First-principles data

r2SCAN on HSE06 geometries gives a zirconium–carbon defect pair (ZrHf–CO) in ferroelectric orthorhombic HfO2 (charge -1, spin 1/2, on the O site with 4 Hf at a mean 2.18 Å, about C1 symmetry, nucleus: O with 3 Hf at 2.14 to 2.22 Å and 1 Zr at 2.27 Å, 2.53 Å from the atom with the most spin) (remark: this charge is never the stable one; the electron may be partly the host's own) an oxygen-17 quadrupole coupling constant (QCC) of 1.08 MHz and a Voronoi spin population of the atom of 0.059 electrons.